Computed values

Task: estimate the DFT (PBEsol) result for Cd2HgZnS4 (space group Pmm2).
Answer: S-wave velocity of the polycrystalline material 1.916 km/s and Debye temperature from elastic constants 224.7 K

Q: What does DFT (PBEsol) give for Hf1 Na2 O6 Se1 (space group R-3, no. 148) (constrained to the Na2HfTeO6 lattice)?
A: The calculated minimum direct band gap is 1.295 eV.